LAK on r2SCAN geometries run on amorphous InGaZnO₄ (a-InGaZnO₄), Zn atom (with a share of the trapped electrons; neighbours O at 1.97 and 2.07 Å; H at 2.02 Å; nearest metal In at 2.75 Å; 1.91 Å from the defect) at an O vacancy holding one H (charge -1; as H on metal; the missing O was bonded to 1 Ga and 2 Zn; nearest metals Ga at 1.7 Å, Zn at 1.9 Å, Zn at 2.1 Å, Ga at 3.2 Å and Ga at 3.6 Å) (remark: such values missed their lab check; a learned potential made the glass; it may ionize in a larger cell; metals trap two of the electrons, and in HSE06 such forms are almost never as stable as charge +1) finished: ⁶⁷Zn NQCC (C_Q) = 25.6 MHz, quadrupolar asymmetry parameter ηQ = 0.81